Q: What does PET-OMat-S (machine-learned potential) give for TiMnCo6 [P4/mmm] (+0.5% biaxial strain in the (001) plane)?
A: The energy relative to the unstrained cell is 0.573 meV/atom and the mean in-plane stress, positive in tension is 1.655 GPa.